Calculated properties

compound, space group, system, method, result
GeSi5, P3m1, "(11-20) surface, 3.9 Å film, hydrogen-capped", r2SCAN+rVV10, conduction band minimum below the vacuum level 2.83 eV
TiCu, P4/nmm, "neutral missing Cu atom, under -1.5% of biaxial strain in the (001) plane, 32-atom cell", LDA, mean outward displacement of first-shell atoms from the defect site -0.025 Å; max. displacement of host atoms 0.070 Å
NbWS2Se2, Pm, -, r2SCAN+rVV10, average DOS within approximately ±0.4 eV of the Fermi level 0.432 states/eV per atom
In, I-43d, -, r2SCAN+rVV10, average DOS within approximately ±0.2 eV of the Fermi level 0.477 states/eV per atom